| Crystal | System | Theory | Hirshfeld spin population on the diisopropylamido ligand |
|---|---|---|---|
| gaseous HfCl3(NiPr2)⁻ | doublet, anion of: trichloro(diisopropylamido)hafnium | ωB97X-D3(BJ) | 0.10 |
| gaseous SiMe3(NiPr2)⁺ | doublet, cation of: (diisopropylamino)trimethylsilane | ωB97X-D3(BJ) | 0.92 |